Formula	Space group	Case	Functional	Remark	Result	experiment
Ge2BiSb3S8	R3m, no. 160	-	rev-vdW-DF2	-	density ρ 4.926 g/cm³; average nearest-neighbor distance ⟨dNN⟩ 2.677 Å; lattice parameter along the a axis 3.888 Å; lattice parameter c 75.40 Å; mean first-shell distance at the S site 2.808 Å	-
BaPbSn2O6	P4/mmm	-	MACE-MPA-0 (machine-learned potential)	without LO-TO splitting	maximum zone-center phonon frequency (no LO-TO splitting) 664 cm⁻¹	-
C3Si7	I-4m2	-	optB88-vdW	doubtful: it includes the strain energy of another functional's geometry	formation energy from the elements 0.72 eV per atom	-
Mo2Pt3Pd	Pmm2	+2% biaxial strain in the (001) plane	DFT-PBEsol	-	maximum first-shell bond length around platinum 2.824 Å; lattice strain perpendicular to the (001) planes -1.215 %	-
InTe	P6_3/mmc, no. 194	-	PET-OMat-S+D3(BJ) (machine-learned potential)	-	total-energy difference E − E_C2/m 10.41 meV/atom	-
antifluorite Mg2Ge	Fm-3m	-	DFT-r2SCAN	-	calculated bandgap energy 0.42 eV	band gap 0.54 eV (antifluorite, 298 K)
Co3Ni2Si10	R-3m, no. 166	-2.4% (11-20) biaxial strain	DFT-PBE	-	N(E) within ~0.4 eV of EF 0.239 states/eV per atom; strain energy Es 15.63 meV/atom; mean in-plane stress σ∥ (positive = tensile) -8.398 GPa	-
Fe3CoPt3Ni5	Pmm2, no. 25	+2% (001) biaxial strain	DFT-PBEsol	-	V/N 12.1 Å³ per atom	-
GdZn2	P6/mmm, no. 191	P = 3 GPa	DFT-r2SCAN	doubtful	N(E) within ~0.2 eV of EF 0.605 states/eV per atom	-
H2O	P4_2nm, no. 102	-	PBE+D4	doubtful: it includes the strain energy of another functional's geometry	formation energy from the elements -1.03 eV per atom	H2O (ice I (hexagonal), P63/mmc): formation enthalpy -292.72 kJ/mol (273 K)
Zr2CN	P4/mmm, no. 123	-	PET-MAD-S 1.6 (machine-learned potential)	without LO-TO splitting	maximum zone-center phonon frequency (no LO-TO splitting) 476 cm⁻¹	-
SnCrMoSe6	P3m1, no. 156	-	rev-vdW-DF2	-	formation energy from the elements -0.33 eV per atom	-
Li2MnFeO4	P2, no. 3	-1.5% (001) biaxial strain	PET-OMat-S (machine-learned potential)	-	strain energy Es 2.750 meV/atom; mean in-plane stress σ∥ (positive = tensile) -3.213 GPa	-
Cu3NbSe2S2	Cmm2	+0.5% biaxial strain in the (001) plane	GLLB-SC	-	hole effective mass (harmonic mean over directions) 0.662 m0	-
W3MoO12	P4, no. 75	-2% (001) biaxial strain	DFT-PBE	doubtful	average electron effective mass 0.26 m0	-
Y2PdInSn4	P4/mmm, no. 123	-	PET-OMAD-S (machine-learned potential)	-	V/N 22.9 Å³ per atom	-